Calculated properties

GGA-PBEsol gives ordered Sc0.5Al0.5N [P4/mmm] ((001) plane strained biaxially by +1.2%) an E(ε) − E(0) of 3.806 meV atom⁻¹ and an average in-plane stress (tensile positive) of 5.150 GPa.

LDA predicts that Cd1 Sc1 Se2 [P4/mmm] has a ΔEf of -1.05 eV per atom.

PBEsol+DMFT gives Co1 Mn2 Sn1 [F-43m] (uniaxial strain ∥ [111]: +1.2%) a largest paramagnetic-state d-shell local moment at long times of 3.575 Bohr magnetons and a max. d-shell μ_inst of 3.722 Bohr magnetons.

Stillinger-Weber (force field) predicts that Cd4 S1 Se5 Zn2 [P3m1] (remark: without LO-TO splitting) has a top zone-centre optical mode of 416 cm-1.

GGA-PBEsol predicts that Ge1 O8 Sn1 Zr2 [Cmmm] has a hole effective mass (harmonic mean over directions) of 1.756 m₀, a G_VRH of 98.78 GPa, a polycrystalline Young's modulus (Hill) of 255.6 GPa, a νH of 0.294 and an isotropic aggregate VP of 7.587 km/s.

rSCAN gives Al1 B1 P2 [P3m1] (6 GPa) an atomic volume of 15.2 Å³ per atom.

GGA-PBEsol gives In4P2AsSb [P-4m2] a K0 of 56 GPa.

r²SCAN gives Ag1 Al3 [P21/m] an electronic density of states near the Fermi level (within about 0.2 eV) of 0.331 states/eV per atom.